Calculated properties

When ilmenite-type NaNbO3 [R-3] is calculated with PBEsol+DMFT, the largest lasting moment of a d shell in the paramagnet is 0.000 μB and the largest instantaneous moment of a d shell is 1.363 μB.
When Ta2FeCoNi4 [Cmmm] is calculated with PBEsol+DMFT, the largest lasting moment of a d shell in the paramagnet is 1.162 μB, the largest instantaneous moment of a d shell is 1.992 μB and the mass enhancement of the quasiparticles is 2.005.